DFT results

RPBE at r2SCAN's lattice run on rutile tin(IV) oxide, N_O-N_O complex, charge state +2, C1 symmetry finished: nitrogen–nitrogen bond distance in the defect centre = 1.287 angstrom